Simulation summary

| Compound | System | Method | Remark | Bond length C-H [Å] | Bond length C-Si [Å] | Height above the adsorbate-free surface's top heavy atom [Å] |
|---|---|---|---|---|---|---|
| OH-terminated α-cristobalite SiO2(101) bearing 4.9 single Si–OH groups per square nanometer | C atom (in C4H11NSi; bonded to 2 H and Si) of the adsorbed product of the step O-SiMe2(NMe2)* + H → O-SiMe(NMe2)(CH2)* + H2 (earlier: SiMe2(NMe2)2 binds at O-H and loses NMe2 as HNMe2), adsorption density 0.61 nm⁻² | r²SCAN+rVV10 | the product may have lower forms | 1.09 | 1.83 | 2.7 |